DFT results

single In adatom on a freestanding 1T-SnS2 monolayer
functional: HSE06
remark: depends on the cell's size; not checked against measurements
neutral-state formation energy with the In chemical potential set to elemental solid In: 0.36 eV

CoSi2 (cobalt disilicide), (111) facet, fluorite structure, unreconstructed, terrace ending in a whole Si-Co-Si layer
functional: PBEsol
remark: not checked against measurements
work function Φ: 5.13 eV